First-principles data

1. AuAg₂In₄ in #12: HSE12s calculated E_g 0.00 eV
2. CaMgPH in #166, +1% biaxial strain parallel to (0001): r²SCAN calculated E_g 1.64 eV